Calculated properties

[r2SCAN] CaGaN in P4/mmm, #123: resistivity times mean free path, ρλ (in the basal plane) = 17.35 10⁻¹⁶ Ω m², resistivity times mean free path, ρλ (along c) = 12.67 10⁻¹⁶ Ω m²
[PBEsol] MgYGaSn in Pmmm, #47 (remark: without LO-TO splitting): highest zone-center phonon = 255 cm⁻¹